Calculated properties

Crystal & Symmetry & Case & Functional & Remark & Result \\
\hline
GeBi4Te7 & P-3m1 & Cd substituting for Bi (site 2 of 2), 1 in 12 & OFR2 & doubtful: it includes the strain energy of another functional's geometry & energy of substitution 0.38 eV \\
Cu3AsS4 & I-42m & N substituting for S, 1 in 16 & GGA-PBEsol & - & mean density of states in a window of roughly ±0.4 eV centred on E_F 0.337 states/eV per atom \\
silver tricyanomethanide (AgC4N3) & Cm, monoclinic & - & N12-SX & - & calculated largest E_g near the Fermi energy 4.648 eV; calculated HOMO-LUMO energy gap ΔE_HL 4.648 eV \\
disodium cyanamide (Na2CN2) & C2/m, monoclinic & - & SevenNet-0 (machine-learned potential) & doubtful & bulk modulus B_0 43 GPa \\
Fe5Si2Ge & I4/mmm, tetragonal & - & mBEEF & - & total magnetic moment per atom 0.50 μB/atom \\
NbW2TiO8 & Imm2, orthorhombic & (0 1 0) surface, 3.4 Å thick film & TM & doubtful & mean density of states in a window of roughly ±0.2 eV centred on E_F 0.481 states/eV per atom \\
Mn4NiCo3 & Im-3m, cubic & - & r²SCAN & - & formation energy per atom -0.21 eV atom⁻¹ \\
diniobium carbide (Nb2C) & P-3m1, trigonal & (11-20) surface, 7.8 Å thick film & BLYP & - & mean density of states in a window of roughly ±0.2 eV centred on E_F 0.638 states/eV per atom \\